Within ωB97X-D3(BJ), the transition state for the gas-phase protolysis reaction Rh(NH2)2Cl + NH3 → Rh(NH2)3 + HCl (singlet path) is found to have a length of the forming H–Cl bond of 1.68 angstrom and a Mayer bond order of the developing hydrogen–chlorine bond of 0.49.